We ran one-shot HSE06 on r2SCAN+rVV10 orbitals and geometries on a vacuum-separated Hf$_{0.5}$Zr$_{0.5}$O$_2$ (101) slab containing 6 cation planes and constructed from the tetragonal structure (space group P42/nmc) (indexed on a 3.6 × 3.6 × 5.2 Å cell, Hf and Zr in alternate planes, bare, doped with 1 Si for Hf per 45 Å² cell, dopants in the outermost cation layer) (remark: not checked against measurements; the doped film is only metastable) and found that its solution energy (taking up α-cristobalite and giving off monoclinic HfO2) is 0.494 eV per Si.

We ran PBEsol on r2SCAN+rVV10 geometries on a freestanding ZrO$_2$ membrane with (111) faces and 6 cation layers, derived from the monoclinic P21/c polymorph (unpassivated slab, 1 Si in place of Zr per 49 Å² in-plane cell, dopants in the second cation plane from the surface) (remark: not checked against measurements) and found that its solution energy (taking up α-cristobalite and giving off monoclinic ZrO2) is 1.469 eV per Si and its change on doping in the vacuum-level step (face near the dopants minus far face) is -0.03 eV.